With LAK, we obtain for MgV2Se4 [Fd-3m] a magnetic moment per atom of 0.57 μ_B/atom.
With OFR2, we obtain for ordered FeW0.5Mo0.5S4 [No. 44] a magnetic moment per atom of 0.24 μ_B/atom.
Calculations on AlB2-type CrB2 [P6/mmm] with r²SCAN yield a magnetic moment per atom of 0.67 μ_B/atom.
With HSE06, we obtain for LaNiO6I [No. 149] a magnetic moment per atom of 0.22 μ_B/atom.
With HSE06, we obtain for ScTiCu [No. 65] (remark: doubtful) a magnetic moment per atom of 0.30 μ_B/atom.
Calculations on manganese monoboride (MnB) [No. 141] with PBEsol yield a magnetic moment per atom of 0.73 μ_B/atom. Experiment gives MnB (Pnma) a saturation moment per atom of 0.97 μB (0 K).
With HISS, we obtain for Hf5Co4Ge [No. 123] (remark: doubtful) a magnetic moment per atom of 0.48 μ_B/atom.
Calculations on Fe7Cr6 [No. 166] (on the lattice of Fe7Mo6) with PBEsol (remark: doubtful) yield a magnetic moment per atom of 0.66 μ_B/atom.
Calculations on MnHgF2 [C2/m] (+3% biaxial strain in the (001) plane) with MGGAC yield a magnetic moment per atom of 0.00 μ_B/atom.
Calculations on TaCr2BC [No. 26] (on the lattice of TaMo2BC) with r²SCAN yield a magnetic moment per atom of 0.61 μ_B/atom.
Calculations on CoPt4 [No. 166] (spins 120° spiral) with PBEsol yield a magnetic moment per atom of 0.00 μ_B/atom.
Calculations on TiBrI2 [No. 40] (+3% uniaxial strain along [010]) with PBEsol+SOC (remark: doubtful: the k-mesh, or the interpolation on it, may be too coarse) yield a magnetic moment per atom of 0.12 μ_B/atom.